Crystal & System & Functional & Remark & Core-level O 1s binding-energy shift (relative to its element's mean in the defect-free film) [eV] \\
\hline
In-Ga-Zn oxide (amorphous, 3:2:1 metal atomic ratio) & O atom (neighbours In at 2.08 Å (which has 4 O), In at 2.10 Å (6 O), In at 2.11 Å (5 O), In at 2.23 Å (6 O); 2.82 Å from the defect) at an O vacancy (charge +2; the missing O was bonded to 4 In; nearest metals In at 2.4 Å, In at 2.6 Å, In at 2.6 Å, In at 2.7 Å and Ga at 3.8 Å) & HSE06 ΔSCF on r2SCAN geometries & not checked against measurements; a learned potential made the glass; without the cell's charged background, about 0.2 eV higher per unit of positive charge & 0.04 \\